First-principles data

| crystal | symmetry | functional | result |
|---|---|---|---|
| tetragonal CrFeMgO₄ | P4₁22 | r²SCAN+U shifted to the HSE06 gap | long-wavelength index of refraction 2.08; high-frequency dielectric constant 4.33; 589 nm refractive index 2.16; static electronic birefringence 0.011; birefringence at 589 nm 0.011; Vd 16 |
| monoclinic YP₅ (yttrium pentaphosphide) | P2₁/m | r²SCAN shifted to the HSE06 gap | long-wavelength index of refraction 3.29; high-frequency dielectric constant 10.8; 589 nm refractive index 3.71; static electronic birefringence 0.154; birefringence at 589 nm 0.419; direct absorption onset at α = 1 μm⁻¹ 1.38 eV |